First-principles data

| Compound | Symmetry | Functional | Volume [Å³ per atom] |
|---|---|---|---|
| HfTiGe | P4/nmm | DFT-r2SCAN | 17.6 |